DFT results

With PBEsol on HSE06 geometries, we obtain for a Ge_{Si}-Si_{i} pair in diamond cubic elemental silicon (Fd-3m) (charge -1, spin 1/2, about Cs symmetry, nucleus: Si with 3 Si at 2.29 to 2.47 Å and 1 Ge at 2.50 Å, part of the defect, 2.5 Å from the atom with the most spin) (remark: probably depends on the cell's size; sensitive to the k-mesh; the isotropic part lacks core polarization) an A_iso(²⁹Si) of -9.72 MHz and a ²⁹Si anisotropic hyperfine parameter b (with A∥ = a + 2b) of -10.6 MHz.